Calculations on the (Be_Ga–In_Ga) defect complex in hexagonal GaN (charge 0, spin 1/2, about C1 symmetry, nucleus: Ga with 4 N at 1.93 to 1.95 Å, 1.94 Å from the atom with the most spin) with r²SCAN on HSE06 geometries yield a ⁶⁹Ga quadrupolar coupling constant CQ of 13.5 MHz and a Voronoi atomic spin population ρ of -0.006 electrons.